Computed values

## fluorosilane in P21/c, sheared by +1.5% between the [001] and [010] axes
rVV10 results
energy difference ΔE with respect to the unstrained lattice: 0.022 meV/atom
shear stress: 0.037 GPa

## Sn4LiKCl10 in I422
r2SCAN results
cell volume per atom: 26.9 Å^3/atom